Calculated properties

Task: estimate the PBE+D3(BJ) result for stannic oxide in P3<sub>1</sub>21 (remark: doubtful: it includes the strain energy of another functional's geometry).
Answer: ΔE (vs. P3221 phase) -0.13 meV/atom

Task: estimate the LDA result for intermetallic MnFe<sub>2</sub>Ni<sub>3</sub> in P4/mmm ((001)-plane biaxial strain: -1%).
Answer: electronic DOS in a window of about ±0.2 eV centered on the Fermi energy 1.066 states/eV per atom, electron spin polarization in an energy window around E<sub>F</sub> -13.81 %, maximum site-projected spin moment 2.241 Bohr magnetons and average in-plane stress (tensile positive) -3.677 GPa

Task: estimate the PBEsol result for MgZn<sub>2</sub>S<sub>2</sub>Se in Imm2.
Answer: average volume per atom 21.3 Å³/atom

Task: estimate the LDA result for a 2D form of GeSb<sub>2</sub>Se<sub>2</sub>Te<sub>2</sub> (remark: doubtful).
Answer: ionization potential 5.84 eV

Q: What does PBE give for rubidium indium manganese phosphide (Rb<sub>2</sub>InMnP<sub>2</sub>) in Cmce?
A: The formation energy from the elements is -0.26 eV atom⁻¹.

Task: estimate the PBEsol result for ordered In<sub>0.5</sub>Al<sub>1.5</sub>O<sub>3</sub> in Cm.
Answer: minimum first-shell coordination distance d<sub>min</sub> of In 2.017 Å and maximum distance from In to its first-shell neighbors 2.079 Å

Q: What does PBEsol give for ordered Ni<sub>2</sub>Ge<sub>0.5</sub>Si<sub>0.5</sub> in P-6m2?
A: The formation energy from the elements is -0.44 eV atom⁻¹.

Task: estimate the PBE+U result for rubidium manganese molybdenum oxide (RbMnMo<sub>2</sub>O<sub>8</sub>) in C2/m.
Answer: average volume per atom 18.8 Å³/atom

Q: What does PBE give for zincblende beryllium selenide in F-43m (+3% [110]/[001] shear strain)?
A: The ΔE vs. the undeformed cell is 3.232 meV/atom and the shearing stress (τ) is 1.991 GPa.

Q: What does r2SCAN give for ordered Ge<sub>0.5</sub>Si<sub>4.5</sub>C<sub>2</sub> in Cm ((100)-plane biaxial strain: +1%)?
A: The electronic DOS in a window of about ±0.4 eV centered on the Fermi energy is 0.071 states/eV per atom, the ΔE vs. the undeformed cell is 2.700 meV/atom and the average in-plane stress (tensile positive) is 3.111 GPa.

Q: What does HSE06@PBE give for indium gallium nitride (InGa<sub>5</sub>N<sub>6</sub>) in P3m1 ((0001)-plane biaxial strain: +1.5%)?
A: The calculated minimum direct band gap is 1.924 eV.

Q: What does LDA give for InGaN2 in P3m1 (+2% biaxial strain in the (10-10) plane)?
A: The ΔE vs. the undeformed cell is 9.888 meV/atom and the average in-plane stress (tensile positive) is 5.997 GPa.

Q: What does LDA give for ordered Mg<sub>0.875</sub>Zn<sub>0.125</sub>O in Cmmm (uniaxial strain ε = -2.25% along [100])?
A: The maximum distance from O to its first-shell neighbors is 2.098 Å and the average lateral strain is 0.468 %.

Q: What does SCAN give for PtPdSi2 in Pmc21 (+4.5% shear strain between [010] and [100])?
A: The electronic DOS in a window of about ±0.2 eV centered on the Fermi energy is 0.251 states/eV per atom.

Q: What does PBE give for Pb2GeSi in R3m (on the lattice of Sn2GeSi) (remark: doubtful)?
A: The electronic DOS in a window of about ±0.2 eV centered on the Fermi energy is 0.094 states/eV per atom.

Task: estimate the PET-MAD-S 1.6 (machine-learned potential) result for TaWCrC in P-3m1 (+1.2% uniaxial strain along [0001]).
Answer: average volume per atom 13.1 Å³/atom